First-principles data

1. HNMe2 adsorbed on amorphous SiO2 with 4.1 F per nm², coverage 0.69 per nm², intact: r2SCAN+rVV10 (remark: one small patch, and a learned potential made the glass; the surface is metastable, as it has a lower form) shortest bond from adsorbate N to surface Si 2.06 Å, largest change in C-N bond length on adsorption 0.027 Å, largest change in C-H bond length on adsorption -0.011 Å
2. cleavage of the Mg(CF3)–Cl bond in gas-phase Mg(CF3)Cl: r2SCAN-D4//ωB97X-D3(BJ) (remark: not checked against measurements) bond dissociation energy at 0 K 4.67 eV
3. gas-phase dissociation of the weakly bound complex SnF4(PH3)⁻ into SnF3(PH3) and F⁻: ωB97M-V//ωB97X-D3(BJ) (remark: not checked against measurements) dissociation energy at 0 K 3.45 eV
4. fluorine interstitial (F_i) in amorphous In-Ga oxide with In:Ga = 1:5, at a site where it rests at charge -1 as a fluoride ion, with F bonded to Ga at 2.03 Å, Ga at 2.09 Å, Fermi level at the conduction band minimum, against ½F2: DD-PBE0 (remark: a learned potential made the glass; not checked against measurements; one site in one model) formation energy (charge -1) -3.71 eV
5. S substituting for Si at the coincidence interface of tetragonal MoSi2(110) with N-terminated WC-type TaN(0001), one solute atom per 0.71 nm², matched at 4:9 surface cells, rotated by 0.1°, TaN strained by 2.8% and 2.5%: DFT-r2SCAN (remark: not checked against measurements; an idealized interface, with no sites tried inside the TaN; the fracture surfaces are metastable) free-surface segregation energy from a substitutional site in bulk MoSi2 (negative if bound) (solute on the MoSi2 fracture surface) -4.57 eV
6. reaction Al(dmap)(CH3)* → Al(dmap)* + CH3* on Ni(111), dmap: 1-dimethylamino-2-propoxide: RPBE//rev-vdW-DF2 activation barrier from the adsorbed reactant 0.35 eV
7. cubic rocksalt (B1) AlN with zinc and titanium substituting 16.7% and 16.7% of the cations, respectively, stress-free, one quasi-random Al32Zn8Ti8N48 cell: r2SCAN+rVV10 effective coordination number of N 5.8, mean bond length of N 2.053 Å
8. amorphous Si3N4 with 4.3 NH2 and 4.3 NH per nm², reaction Mo(PhEt)2 → Mo(PhEt)* + PhEt (Mo(PhEt)2 = bis(ethylbenzene)molybdenum) at a full inhibitor layer of acetylacetone (enol) (bound by Hacac + NH2* → C5H7O2* + NH3; 3.4 per nm²), less one molecule per cell,, 1.16 nm² cell: HSE06-D3(BJ)//r2SCAN+rVV10 (remark: not checked against measurements; its edge-sharing tetrahedra may be unusually reactive; one patch of a glass that a learned potential made; the slab has a lower form) reaction energy (from the separated reactants to the separated products) 2.27 eV
9. gaseous In(SiCl3)Cl2⁺, doublet, cation of: dichloro(trichlorosilyl)indium: ωB97X-D3(BJ) In-Si distance 2.782 Å, In-Cl distance (center to ligand) 2.244 Å, Cl-In-Cl angle 147 degrees, Cl-In-Si angle 106 degrees
10. interfacial Cl at coincident Cu(111)/w-AlN(000-1) (N-terminated), one solute atom per 0.72 nm², matched at 13:9 surface cells, rotated by 13.9°, AlN strained by -2.2% and -2.2%: RPBE (remark: the same calculation in r2SCAN missed its lab check; an idealized interface, with no sites tried inside the AlN; the fracture surfaces are metastable; the conductor would break within itself first; includes a transfer of charge that parted faces wouldn't have) Rice-Wang change in the work of separation per solute atom (negative if embrittling) (solute on the AlN fracture surface) -1.69 eV
11. SiF4 adsorbate on the silicon-terminated (112) face of tetragonal-phase MoSi2: rev-vdW-DF2 (remark: this method missed its lab check on binding energies) harmonic free energy of adsorption at 10 Pa (200 °C) 0.86 eV, harmonic free energy of adsorption at 10 Pa (300 °C) 1.07 eV, harmonic free energy of adsorption at 10 Pa (400 °C) 1.27 eV
12. gaseous Mg(thd), name: (2,2,6,6-tetramethyl-3,5-heptanedionato)magnesium: ωB97M-V//ωB97X-D3(BJ) Mg 3s share of the extra electron's orbital in the relaxed anion 78 %, share of the extra electron's orbital in the relaxed anion that lies outside the free atoms' occupied shells 16 %, root-mean-square radius of the extra electron's orbital in the relaxed anion 2.4 Å